Compound	Symmetry	Case	Method	Remark	Result
zinc-blende CdSe	F-43m	Ag on Cd's site	r²SCAN+rVV10 with HSE06 band edges	further charges may be stable	trap level E$_{t}$ − E$_{v}$ (0/−1) 0.70 eV; trap depth E$_{c}$ − E$_{t}$ (0/−1) 0.82 eV
zinc beryllium sulfide Zn$_{4}$BeS$_{5}$	#119	aluminum at the zinc position (AlZn), site 4e at 0 0 0.2	DD-RSH-CAM	-	trap level E$_{t}$ − E$_{v}$ (+1/−1) 4.23 eV; trap depth E$_{c}$ − E$_{t}$ (+1/−1) 0.24 eV
gallium nitride GaN	-	fluorine–manganese complex (F$_\text{i}$–Mn$_\text{Ga}$)	HSE06 hybrid DFT	Mn_Ga–F_i can rearrange into a lower defect	trap level E$_{t}$ − E$_{v}$ (+2/+1) 0.14 eV; trap depth E$_{c}$ − E$_{t}$ (+2/+1) 3.06 eV; trap level E$_{t}$ − E$_{v}$ (+1/0) 0.48 eV; trap depth E$_{c}$ − E$_{t}$ (+1/0) 2.71 eV; trap level E$_{t}$ − E$_{v}$ (0/−1) 1.08 eV; trap depth E$_{c}$ − E$_{t}$ (0/−1) 2.12 eV
barium magnesium antimonide BaMg$_{2}$Sb$_{2}$	#164	magnesium vacancy (VMg)	r²SCAN+rVV10 with HSE06 band edges	-	trap level E$_{t}$ − E$_{v}$ (−1/−2) 0.29 eV; trap depth E$_{c}$ − E$_{t}$ (−1/−2) 1.07 eV
K$_{2}$AgSb$_{3}$O$_{9}$	#201	antimony-on-silver antisite defect (SbAg)	r²SCAN with HSE06 band edges	further charges may be stable	trap level E$_{t}$ − E$_{v}$ (+2/+1) 1.47 eV; trap depth E$_{c}$ − E$_{t}$ (+2/+1) 1.45 eV
barium silver gold oxide Ba$_{4}$AgAuO$_{6}$	#63	barium-on-silver antisite defect (BaAg)	HSE06 hybrid DFT	-	trap level E$_{t}$ − E$_{v}$ (+1/−1) 2.09 eV; trap depth E$_{c}$ − E$_{t}$ (+1/−1) 0.97 eV
columbite-type ZnV$_{2}$O$_{6}$	-	neodymium at the zinc position (Nd$_\text{Zn}$)	r²SCAN with HSE06 band edges	4f levels left out	trap level E$_{t}$ − E$_{v}$ (+1/0) 2.87 eV; trap depth E$_{c}$ − E$_{t}$ (+1/0) 0.64 eV
CuNiSbS3	P212121	Ni on Sb's site	HSE06 hybrid DFT	further charges may be stable	trap level E$_{t}$ − E$_{v}$ (0/−1) 0.23 eV; trap depth E$_{c}$ − E$_{t}$ (0/−1) 1.19 eV
calcium lanthanum silver telluride CaLaAgTe$_{3}$	#11	silver vacancy (VAg)	r²SCAN+rVV10 with HSE06 band edges	-	trap level E$_{t}$ − E$_{v}$ (0/−1) 0.03 eV; trap depth E$_{c}$ − E$_{t}$ (0/−1) 1.22 eV
strontium magnesium nitride SrMg$_{2}$N$_{2}$	#164	aluminum at the magnesium position (AlMg)	r²SCAN with HSE06 band edges	-	trap level E$_{t}$ − E$_{v}$ (+1/0) 2.90 eV; trap depth E$_{c}$ − E$_{t}$ (+1/0) 0.01 eV
perovskite CsCaF$_{3}$	-	sodium at the calcium position (NaCa)	HSE06 hybrid DFT	further charges may be stable	trap level E$_{t}$ − E$_{v}$ (0/−1) 1.20 eV; trap depth E$_{c}$ − E$_{t}$ (0/−1) 8.04 eV
hexagonal La$_{2}$O$_{3}$	-	strontium–nitrogen complex (SrLa–NO)	PBE0	the host may rearrange around N_O–Sr_La(+2); the host may rearrange around N_O–Sr_La(+1)	trap level E$_{t}$ − E$_{v}$ (+2/+1) 2.25 eV
Mg$_{2}$SeS	#156	manganese at the magnesium position (MnMg), site 1b at 1/3 2/3 0.48	HSE06 hybrid DFT	-	trap level E$_{t}$ − E$_{v}$ (+1/0) 0.17 eV; trap depth E$_{c}$ − E$_{t}$ (+1/0) 3.69 eV
barium zinc oxide Ba$_{2}$ZnO$_{3}$	#15	barium vacancy (VBa), site 8f at 0.23 0.21 0.35	r²SCAN with HSE06 band edges	further charges may be stable	trap level E$_{t}$ − E$_{v}$ (−1/−2) 0.95 eV; trap depth E$_{c}$ − E$_{t}$ (−1/−2) 3.46 eV
cadmium zinc telluride CdZnTe$_{2}$	#160	indium at the cadmium position (InCd)	DD-RSH-CAM	-	trap level E$_{t}$ − E$_{v}$ (+1/−1) 1.98 eV; trap depth E$_{c}$ − E$_{t}$ (+1/−1) 0.13 eV
K$_{2}$ZnSb(SH)S$_{3}$	#2	nitrogen at the sulfur position (NS), site 2i at 0.01 0.8 0.29	DD-RSH-CAM	-	trap level E$_{t}$ − E$_{v}$ (+3/+2) 0.28 eV; trap depth E$_{c}$ − E$_{t}$ (+3/+2) 4.32 eV; trap level E$_{t}$ − E$_{v}$ (0/−1) 2.11 eV; trap depth E$_{c}$ − E$_{t}$ (0/−1) 2.50 eV